compound & space group & system & method & result \\
\hline
AuK$_4$Cl$_3$ & Pm$\bar{3}$m, No. 221 & - & PET-MAD-S 1.6 (machine-learned potential) & G$_H$ 10.76 GPa; Hill Young's modulus E$_H$ 26.49 GPa; elastic stiffness c11 41.57 GPa; elastic stiffness c12 3.88 GPa; elastic stiffness c44 7.26 GPa; ν (Hill average) 0.232 \\
tetragonal scheelite VBiO$_4$ & I4$_1$/a, No. 88 & (001) biaxial strain, ε = -1% & DFT-r2SCAN & energy relative to the unstrained structure 1.872 meV/atom; half-trace of the in-plane stress tensor (compression negative) -2.389 GPa \\
CdPt$_3$ & Pm$\bar{3}$m, No. 221 & - & DFT-HSE06 & DOS near E$_F$ (about ±0.2 eV) 0.726 states/eV per atom; mean carrier speed at the Fermi energy 5.384 10⁵ m/s \\
AlZnIrTi & F$\bar{4}$3m, No. 216 & -2% [111] uniaxial strain & DFT-PBEsol & calculated smallest direct gap 0.931 eV \\